Simulation summary

According to transition-state theory on r2SCAN+rVV10 (no better than guessing on published processes), the initial uptake of SiH2Cl2 with no inhibitor on bare Si0.5Ge0.5(100), with buckled dimers (p(2×2)) versus amorphous Al2O3 with 7.2 OH per nm² (precursor at 10 Pa) (remark: this method missed its lab check on sticking probabilities; first steps on ideal surfaces, not a film's selectivity; one patch of a glass that a learned potential made; the slab has a lower form; this approach missed its lab check on selectivity; uptake on Al2O3 may be too high; uptake on bare SiGe may be too low) has a log10 of the uptake rate on bare SiGe over that on Al2O3 (400 °C) of -3.2.